Calculated properties

formula  symmetry  functional  remark  ΔE_mix vs. P-3m1 SrMgZn2Ge2 and P-3m1 BaMgZn2Ge2 [meV per atom]
Zn4Mg2SrBaGe4  No. 12  r²SCAN+D3(BJ)-ATM  doubtful: it includes the strain energy of another functional's geometry  4.727